DFT results

r2SCAN meta-GGA predicts that CaNi₂As₂ (space group I4/mmm, tetragonal) (remark: metallic, and in good metals electrons carry most of the heat) has a Wiedemann–Franz electronic thermal conductivity at 300 K of 29 W/(m K), a bulk-to-shear modulus ratio of 2.06, a P-wave velocity VP of 4.97 km/s, a sound velocity vT (shear mode) of 2.70 km/s, a Debye sound velocity vD of 3.01 km/s, a Debye temperature (ΘD) of 353 K and a lower limit of lattice thermal conductivity of 0.90 W/(m K).
r2SCAN meta-GGA predicts that Ni₂NbSb (space group P6₃/mmc, hexagonal) has a Sb 5p orbital occupancy per atom of 3.6 and an occupied Sb 5p band centre relative to EF of -5.14 eV.
r²SCAN shifted to the HSE06 gap predicts that K₂SiO₃ (potassium metasilicate) (space group Cmce, orthorhombic) has an optical absorption edge at 1 μm⁻¹ (direct transitions only) of 6.49 eV, a calculated blueshift of the absorption onset from the bandgap of 0.42 eV, an optical absorption edge at 10 μm⁻¹ (direct transitions only) of 7.82 eV, an α at 589 nm (direct transitions only) of 0.00 per μm and an ideal PCE at 0.5 μm absorber thickness (direct transitions only) of 0.0 %.
r2SCAN meta-GGA gives Y₂Co₂Ag (space group Cmmm, orthorhombic) a magnetic moment of 0.00 μB/atom.